Calculated properties

1. SnP2O7 [P63/m, No. 176]: a calculation of effective masses (r²SCAN on HSE06's structure, without spin-orbit coupling) separation ΔE between the top valence band and the next lower band at the hole band edge 0.00 eV
2. Zn4Ga2As3I5 [Pmm2]: r2SCAN separation ΔE between the top valence band and the next lower band at the hole band edge 0.89 eV, minimum splitting between the top two valence bands near the VBM 0.80 eV, energy separation between the VBM and the opposite-spin valence band edge 0.00 eV
3. AlTeBr [Pbca, No. 61]: a calculation of effective masses (r²SCAN on HSE06+D3's structure, without spin-orbit coupling) separation ΔE between the top valence band and the next lower band at the hole band edge 0.12 eV
4. SiP2O7 [P63/m]: a calculation of effective masses (r²SCAN on HSE06's structure, without spin-orbit coupling) separation ΔE between the top valence band and the next lower band at the hole band edge 0.00 eV